First-principles data

According to rev-vdW-DF2, the surface reaction MoCl₂_ads → MoCl_ads + Cl_ads on Mo(110) with 7.1 × 10¹⁴ cm⁻² of preadsorbed Cl (in-plane cell area 1.12 nm²) (remark: the saddle has no imaginary mode on a rigid slab; the layer rearranges into a higher form than its reference, and a lower one may exist) has a Mo-Cl distance in the transition state (breaking bond) of 3.04 Å, a net Bader charge on the adsorbate in the transition state of -0.57 e and a zero-point correction to the forward barrier of -0.01 eV. At the rev-vdW-DF2 level, the fragmentation of surface-bound MoO(HCl)(NH₂)Cl₂ into surface-bound MoO(NH₂)Cl₂ and HCl on the (001) face of beta-Mo₂N terminated by molybdenum and nitrogen (remark: the saddle is mainly another motion than the bond's breaking) shows a Mo-Cl distance in the transition state (breaking bond) of 4.25 Å, a magnitude of the transition state's imaginary frequency (rigid slab) of 89 cm-1, a net Bader charge on the adsorbate in the transition state of -1.27 e and a zero-point correction to the forward barrier of -0.03 eV.